Computed values

Formula; Symmetry; Case; Functional; Remark; Result
monoclinic HfO2; P21/c; P on O's site, on the O site with 3 Hf neighbours at a mean 2.08 Å, net spin 0 μB at charge +1 and 1 μB at charge 0; HISS + one-dimensional multiphonon theory with HSE06 coupling; "it has rearranged away from the named sites; a lower electronic state was found; one charge is never the lowest (negative U); the carrier changes its orbital on the way; from an extrapolated curve; near or past the s-wave limit, so it only shows fast capture; such values missed their lab check badly, and real capture can be far faster"; direct multiphonon electron capture cross-section at 300 K, charge state +1 1.7e-13 cm²
4H-SiC; P63mc; Co on Si's site, on the hexagonal site of Si, net spin 3 μB at charge 0 and 4 μB at charge -1, in a metastable form at charge 0; DD-r2SCAN + one-dimensional multiphonon theory with HSE06 coupling; "the spin is unsure; from an extrapolated curve; other routes probably dominate; such values missed their lab check badly, and real capture can be far faster"; hole trapping cross-section at 300 K, direct multiphonon mechanism, trap charge -1 before capture 3.3e-16 cm²